r2SCAN-D4/SMD//B3LYP-D4 predicts that NH<sub>3</sub>-promoted Si–N hydrolysis of the silicon nitride model cluster Si(NH<sub>2</sub>)<sub>2</sub>F-NHSiH<sub>3</sub> in water (3 extra explicit H2O, [etchant] = 1 M, associative pathway) (remark: this method missed its lab check; the change with temperature is unreliable; probably overstates the barrier, as another protonated group would leave first; another path, with a much lower barrier, may be taken instead; ωB97M-V's Si-N barriers are far below those from measured etch rates) has a log₁₀(k<sub>TST</sub>/s⁻¹) per bond (80 °C, [etchant] = 1 M) of 5.0.

rev-vdW-DF2 predicts that the reaction AlH2(Me-amd)* → AlH(Me-amd)* + H* on Al/Co-terminated CoAl(110) (Me-amd: N,N'-dimethylacetamidinate) (remark: this method missed its lab check) has a barrier height from the adsorbed reactant to the transition state of 0.03 eV and an E<sub>TS</sub> relative to the gas-phase reactant of -3.69 eV.

r2SCAN-D4//ωB97X-D3(BJ) gives the polar dissociation of an isolated SiHI molecule to SiH⁺ and I⁻ by electron impact (remark: not checked against measurements) a thermochemical threshold at 0 K of 8.24 eV.

LAK on r2SCAN geometries predicts that an O atom (bonded to 2 In and 2 Zn; 3.39 Å from the defect) at interstitial H (charge -1; as a hydroxyl; nearest metals In at 2.4 Å, Zn at 2.5 Å, Zn at 2.6 Å, Zn at 2.8 Å and Zn at 2.9 Å) in amorphous In-Zn oxide (In:Zn = 1:3) (remark: such values missed their lab check; a learned potential made the glass; it may ionize in a larger cell; metals trap two of the electrons, and in HSE06 such forms are almost never as stable as charge +1; includes a lasting rearrangement of the glass) has an oxygen-17 quadrupolar coupling C_Q of 1.54 MHz.

DFT-PBEsol predicts that diffusion of the Ti self-interstitial along the (113) twin boundary in C54 TiSi2 (with a the shortest axis and c the longest) (remark: not checked against measurements; a path might leave an antisite behind; may depend on the cell's width) has a barrier height for diffusive migration along [1-10] of 1.72 eV, an in-plane migration barrier perpendicular to [1-10] of 2.41 eV, an excess migration barrier over bulk for the easiest direction of 0.64 eV and a migration barrier in the easiest direction minus the bulk's, plus the segregation energy of -2.33 eV.

DFT-r2SCAN predicts that the H<sub>i</sub>–H<sub>i</sub> pair in corundum (Al<sub>2</sub>O<sub>3</sub>) (charge +2, C1 symmetry, local vibrational mode: the 2nd highest of 6, mainly a stretch of O-H) has a fractional contribution of one of the defect's two hydrogen atoms to the kinetic energy of the mode of 0.93, a fraction of the mode's kinetic energy on one O atom 0.99 Å from the defect H atom of 0.06 and an angle between the c axis and the displacement of one of the two H atoms in the defect of 38 deg.

HISS predicts that an N dangling bond (backed by two Si) near the interface of Si3N4 on the polar faces of Al0.25Ga0.75N (2.7 Å into the amorphous Si3N4 from interface 1, the metal face, (0001), of Al0.25Ga0.75N against Si3N4, total charge 0, reaction: N• + H2 → N-H + H) (remark: one path at one site in one model; the dangling bond's spin starts on another atom; the released atom ends up bonded, not free; more than one step, with one saddle converged; not checked against measurements) has a relative energy of the transition state (zero: separated neutral dangling bond and H<sub>2</sub> gas molecule) of 1.21 eV.

DFT-r2SCAN predicts that the Si<sub>i</sub> defect in Pt<sub>2</sub>Si in I4/mmm (in an interstitial hole (non-split), lowest formation energy among the sites found) has an Ω<sub>rel</sub> (supercell size: 96 sites) of 11.9 Å3 and a Q<sub>Bader</sub>(Si_i) of 1.44 e.

r2SCAN+rVV10 predicts that trisilylamine adsorbed on bare cubic TaN(100), distorted (molecularly adsorbed at 0.65 per nm²) (remark: the thin slab distorts; the surface is metastable, as it has a lower form; at best metastable, as a reacted form is lower in r2SCAN+rVV10; a bond of the surface opens) has a deformation energy of the substrate of 0.62 eV, a distortion energy of the adsorbate, E<sub>dist</sub>,ads of 4.60 eV, an interaction energy of the strained adsorbate and surface in the distortion/interaction analysis of -8.01 eV and a dispersion component of the adsorption energy from the nonlocal correlation functional of -0.72 eV.

LAK on r2SCAN geometries gives an O atom (bonded to 2 In and 2 Ga at 1.87 to 2.33 Å) in amorphous In-Ga oxide (In:Ga = 1:1) (defect-free, quenched sample 4) (remark: such values missed their lab check; a learned potential made the glass) an oxygen-17 quadrupolar coupling C_Q of -2.21 MHz.

transition-state theory with Eckart tunneling on PW6B95-D3(BJ)//ωB97X-D3(BJ) predicts that the gas-phase protolysis Pt(MeCp)(CH3)3 + HN(CH3)2 → Pt(N(CH3)2)(MeCp)(CH3)2 + CH4 (remark: the same calculation in ωB97M-V missed its lab check on rates) has a log₁₀[k<sub>∞</sub>(100 °C)/(cm³ molec⁻¹ s⁻¹)] of -41.2, a log₁₀[k<sub>∞</sub>(200 °C)/(cm³ molec⁻¹ s⁻¹)] of -35.9, a log₁₀[k<sub>∞</sub>(300 °C)/(cm³ molec⁻¹ s⁻¹)] of -32.3 and a log₁₀[k<sub>∞</sub>(400 °C)/(cm³ molec⁻¹ s⁻¹)] of -29.7.

binary-encounter-Bethe (BEB) theory on Hartree-Fock orbitals with an ωB97M-V threshold predicts that gaseous V(SiH3)Cl3 (name: trichloro(silyl)vanadium) (remark: not checked against measurements; Hartree-Fock's electronic state may differ from DFT's) has a Maxwellian EII rate coefficient at kT_e = 2 eV of 2.8e-16 m³/s, a Maxwellian EII rate coefficient at kT_e = 3 eV of 2.6e-15 m³/s, a Maxwellian EII rate coefficient at kT_e = 5 eV of 1.9e-14 m³/s and a Maxwellian EII rate coefficient at kT_e = 10 eV of 1.1e-13 m³/s.

rev-vdW-DF2 gives Al(N(CH3)2)2Cl adsorbed on Al-terminated Al3Ta(110) (remark: this method missed its lab check on binding energies) a ΔG of adsorption at 200 °C and a pressure of 10 Pa, harmonic adsorbate model of -1.52 eV, a ΔG of adsorption at 300 °C and a pressure of 10 Pa, harmonic adsorbate model of -1.20 eV and a ΔG of adsorption at 400 °C and a pressure of 10 Pa, harmonic adsorbate model of -0.88 eV.

HSE06 (partly with r2SCAN force constants) + T-matrix and Boltzmann transport predicts that Co on Al's site in wurtzite AlN in P63mc (charge -1, 3 unpaired electrons, no free-carrier scattering, 1e20 defects/cm³) (remark: the same calculation in r2SCAN missed its lab check on dopants that give free carriers; the defect's scattering is probably a little low; leaves out scattering by the defect's spin or reorientation) has a phonon thermal conductivity normal to the c-axis at 300 K of 172 W/m·K and a c-axis lattice thermal conductivity κ<sub>L</sub> at 300 K of 167 W/m·K.

ωB97M-V/C-PCM//B3LYP-D4 gives Ga–O bond scission in aqueous Ga(OH)<sub>2</sub>(H<sub>2</sub>O)-OGa(OH)<sub>2</sub>(H<sub>2</sub>O), a molecular model of Ga<sub>2</sub>O<sub>3</sub>, by H2O with the aid of NH<sub>3</sub> (microsolvated by 3 additional H2O, c(etchant) = 1 mol/L, bond hydrolysis) (remark: this method missed its lab check; the change with temperature is unreliable; the metal has fewer neighbors than in many solids, so may react far more easily than its film; the metal may hold too few waters; ωB97M-V's barriers on metals are below measured ones; forms with a further bridge, which can be much lower, were left out) a log₁₀(k<sub>TST</sub>/s⁻¹) per bond (80 °C, [etchant] = 1 M) of 8.3.

harmonic transition-state theory on RPBE//rev-vdW-DF2 gives the formation of surface-bound C<sub>6</sub>H<sub>6</sub> and H from adsorbed cyclo[CH<sub>2</sub>CHCHCHCHCH] on Mo(110) a log10 of the forward rate constant in s⁻¹ at 200 °C of 12.8, a log10 of the forward rate constant in s⁻¹ at 300 °C of 12.9, a log10 of the forward rate constant in s⁻¹ at 400 °C of 12.9 and a log10 k<sub>b</sub> (s⁻¹ per site, unit coverages) at 300 °C of 4.4.

ωB97M(2)//PBE0-D3(BJ) gives the gas-phase reaction WBr2 → WBr + Br (remark: a ground state's spin is unsure) a DH_298 (bond dissociation enthalpy) of 383.7 kJ mol⁻¹.

r2SCAN + T-matrix and Boltzmann transport gives the La<sub>Ga</sub> defect in zinc blende GaAs in F-43m (charge state 0, optimized geometry with off-center La, 1E20 defects/cc, 300 K, BTE-RTA) (remark: this method missed its lab check; rough, as an atom is too loosely held to be harmonic) a phonon frequency at 50% cumulative lattice thermal conductivity of 2.1 THz and a phonon mean free path at 50% cumulative thermal conductivity of 66 nm.

rev-vdW-DF2//r2SCAN+rVV10 gives the reaction GaMe3 → C3H8Ga* + H* (by C-H scission, with the H going to the surface's N; GaMe3 = trimethylgallium) on clean TiN (100) facet (1.16 nm² supercell) (remark: r2SCAN+rVV10 missed its lab check on barriers) an activation barrier from the adsorbed state of 1.31 eV and an E<sub>TS</sub> relative to the separated reactants of 0.09 eV.

r2SCAN+rVV10 predicts that the band of the symmetric Hf-O stretch of O bonded to two Hf (mixed with the skeletal bend at Hf bonded to three Cl and two O; one mode per cell) at the reacting site after the step Hf-O-H* + HfCl4 → Hf-O-HfCl3* + HCl (earlier: HfCl4 binds at O-H and loses Cl as HCl, then H2O replaces the grafted group's Cl with OH, releasing HCl (three times)) on low-cristobalite SiO<sub>2</sub>(101) (single-silanol coverage: 4.9 nm⁻²) (cell area 1.6 nm²) (remark: such values missed their lab check in r2SCAN+rVV10; the product may have lower forms; less sure, as it couples to atoms that were held) has an ω<sub>harm</sub> of 629 1/cm.

DFT (LDA) predicts that wurtzite AlN with Be on 25% of the cation sites and Ti on 25% of the cation sites (stress-free, one quasi-random Al24Be12Ti12N48 cell) (remark: the same calculation in r2SCAN+rVV10 missed its lab check; linear only in small strains) has a k<sub>t</sub>^2 of 25.2 %.

B2GP-PLYP-D3(BJ)//ωB97X-D3(BJ) gives the gas-phase ion-pair formation e⁻ + C6H6 → Ph⁺ + H⁻ + e⁻ (parent molecule: benzene) (remark: not checked against measurements) a thermochemical threshold at 0 K of 12.43 eV.

rev-vdW-DF2 predicts that the reaction SiH2SiH2* → 2 SiH2* on Si-terminated CoSi2(111) (remark: this method missed its lab check; a bond is so stretched that an adsorbate may be little more than its pieces; no saddle was found on the path) has a peak energy of the proposed reaction pathway with respect to the adsorbed reactant of 0.02 eV.

r2SCAN+rVV10 predicts that Ti cluster with 6 atoms on Ta(110) (before reaction with the surface) (remark: this method missed its lab check) has an energy of the heaped or upright form less the flat-lying form of 1.57 eV.